r2SCAN predicts that H interstitial in amorphous Sn-Zn-O (Sn:Zn = 2:1) (remark: a learned potential made the glass; not checked against measurements; the RPA puts such levels lower in energy; some of its traps are shallow in r2SCAN, and may ionise in a larger cell) has a standard deviation over sites of the transition level (+1/-1) of 0.34 eV and a standard deviation over sites of the transition level (+1/-1, after any downhill hop at each charge) of 0.29 eV.